First-principles data

α-Eu2GeS4 by r2SCAN => electrons per atom (filled shells, S 3p) 4.6, band centre from the valence band top (filled shells, S 3p) -4.19 eV